Simulation summary

Formula, Space group, Method, Remark, Mean electron effective mass [electron masses]
monoclinic Cs3KNa2As2, C2/m, r2SCAN-L, doubtful: the gap is so narrow that the bands may be inverted, 0.14